the reaction BHF2* → BF2* + H* on Mo(110)
functional: RPBE//rev-vdW-DF2
remark: not checked against measurements
ΔE_rxn (species adsorbed separately): -0.09 eV